Simulation summary

scission of surface-bound CHCCH into surface-bound CHC and CH on Rh(211)
functional: optB88-vdW//rev-vdW-DF2
remark: the same calculation in rev-vdW-DF2 missed its lab check; DFT didn't follow the whole path
forward activation barrier from the adsorbed reactant: 0.75 eV

(2×1) oxygen-covered W(110) surface (½ ML in threefold sites), (dimethylamino)trimethylsilane adsorbed, lateral cell area 1.13 nm², under 10 Pa of gas
functional: transition-state theory on r2SCAN+rVV10
remark: not checked against measurements
log10 θeq of the intact molecule at 250 °C, neglecting reactions: -6.3

gas-phase reaction MgCp(OiPr) → MgCp + OiPr
functional: PBE0-D3(BJ)
remark: not checked against measurements
reaction enthalpy for bond cleavage at 298 K: 375.7 kJ/mol
entropy of reaction at 298 K and 1 bar: 144 J/(mol K)

elementary step NH₃* + I* → NH₂* + HI* on Ni(111)
functional: RPBE//rev-vdW-DF2
remark: not checked against measurements
surface reaction energy ΔE, each adsorbate in its own cell: 2.11 eV

AlN(0001), with NH2 on three in four of the top Al atoms and NH3 on the rest, reaction Mo(PhEt)2 → Mo(PhEt)* + PhEt (Mo(PhEt)2 = bis(ethylbenzene)molybdenum), 1.00 nm² cell, gas at 10 Pa
functional: transition-state theory on HSE06-D3(BJ)//r2SCAN+rVV10
remark: r2SCAN+rVV10 missed its lab check on sticking probabilities; a lower path may exist; from a constrained structure, not a true saddle; the polar slab has an unscreened field; with estimated vibrations
activation energy of the reaction from the adsorbed state, from the local Arrhenius slope at 250 °C: 1.53 eV
common logarithm of the forward reaction rate coefficient (per second, from the adsorbed state) at 250 °C: -3.7

pristine GaN(101̄0), C atom (in CH3In; bonded to 3 H and In) of reacted InMe3 (split into CH3In (on Ga and N), CH3 (on N) and CH3 (on Ga)), θ = 1.01 nm⁻²
functional: r2SCAN+rVV10
remark: other products may be lower
d(C–H): 1.09 Å
d(C–In): 2.15 Å
height above the topmost non-hydrogen atom of the adsorbate-free surface: 3.5 Å

beta-Si3N4 [P63/m], C on Si's site next to a vacancy of N, in its lowest form at each charge
functional: DD-r2SCAN
remark: not checked against measurements
minimum principal component of the elastic dipole tensor, charge state +1, Fermi level at the valence band maximum (positive for expansion): -25.8 eV
elastic dipole tensor, middle principal component, q = +1, EF at VBM, positive if the defect expands the lattice: -23.5 eV
most positive principal value of the elastic dipole tensor for charge state +1, Fermi level pinned at the VBM (positive for an expansive defect): -2.7 eV

In-doped SiGe (F-43m, 2.2×10²⁰ cm⁻³, 0.926% of Si sites substituted), ordered alloy, neutral dopants in a periodic supercell, undoped r2SCAN lattice parameters, -43m site symmetry
functional: r2SCAN meta-GGA
remark: not checked against measurements
mean In nearest-neighbour bond length: 2.553 Å
magnitude of the In off-centring from the lattice site: 0.00 Å
average bond length of the replaced host atom before doping: 2.402 Å

gas-phase reaction MoO2Br2 + SiH3NHSiH3 → MoO2(N(SiH3)2)Br + HBr, second reactant: a molecular model of an imide bridge; surface modeled: silicon nitride
functional: ωB97M-V//ωB97X-D3(BJ)
remark: not checked against measurements
enthalpy of reaction at 298 K: 28.6 kJ/mol
Gibbs free energy change for the reaction at 100 °C and 1 bar: 38.3 kJ/mol
Gibbs free energy change for the reaction at 200 °C and 1 bar: 41.1 kJ/mol
Gibbs free energy change for the reaction at 300 °C and 1 bar: 43.7 kJ/mol
Gibbs free energy change for the reaction at 400 °C and 1 bar: 46.2 kJ/mol

wurtzite AlN with Mg on 8.33% of the cation sites and Hf on 8.33% of the cation sites, stress-free, one quasi-random Al40Mg4Hf4N48 cell
functional: HSE06 hybrid DFT
static relative permittivity εr normal to c at constant strain: 8.27
static dielectric tensor component ε33 at fixed strain: 10.79

aqueous half-reaction [VOCl(OH)(H2O)3]⁺ + e⁻ ⇌ [VOCl(OH)(H2O)2] + H2O
functional: LC-ωPBE-D3(BJ)/SMD//B3LYP-D4 with no outer waters and a literature proton hydration energy
remark: the same calculation in ωB97M-V/SMD missed its lab check; the method's mean absolute error on like measurements is 0.44 V
standard-state reduction potential referenced to SHE: 1.54 V

α-cristobalite SiO₂(101) surface with 4.9 single silanol groups per nm², W atom (in F4HOW; bonded to O and 4 F, and to O of the surface) of the adsorbed product of the step O-WF5* + H2O → O-WF4(OH)* + HF (earlier: WF6 binds at O-H and loses F as HF), θ = 0.61 nm⁻²
functional: r2SCAN ΔSCF on r2SCAN+rVV10 geometries
remark: its lab check passed, but had no case like this; its calibration, in a metal, may not carry over; the product may have lower forms; less sure, as electrons probably drifted into a level that the hole pulls down; functionals disagree widely; less sure for a transition metal in a compound
W 4f7/2 core-electron binding energy (CEBE) from the adsorbate-free substrate's vacuum level on a scale anchored to one measured line: 43.27 eV